[DFT-r2SCAN] Hf4GaN2 (P63/mmc), (20-23) surface: surface energy γ = 2.09 J/m^2
[DFT-r2SCAN] orthorhombic auric oxide (Fdd2, #43), (101) surface (remark: may be polar): surface energy γ = 0.93 J/m^2
[r²SCAN+D4] trigonal CS2O3F2 (P3121, #152), (10-10) surface: surface energy γ = 0.14 J/m^2
[DFT-r2SCAN] Heusler Cu2TiIn, (331) surface: surface energy γ = 1.59 J/m^2